Al₇BN₈ (space group Cm), Re atom occupying an Al lattice site (Re_Al), an ordered alloy, on the 4b site with 4 N neighbours at a mean 1.90 Å by hybrid DFT (HSE06) → minimum Re–N interatomic distance in charge state -2 2.05 Å, Δr(Re) from the lattice site, q = -2 0.46 Å, minimum Re–N interatomic distance in charge state -3 2.13 Å, Δr(Re) from the lattice site, q = -3 0.58 Å